Computed values

crystal; space group; case; theory; electronic density of states near the Fermi level (within about 0.4 eV) [states/eV per atom]
PtPd3Te8; C2/m; neutral Pd interstitial, 36-atom cell; DFT-PBEsol; 0.463
La6AsP2Te3; P-1; neutral P self-interstitial (P_{i}), 36-atom supercell; DFT-PBEsol; 0.411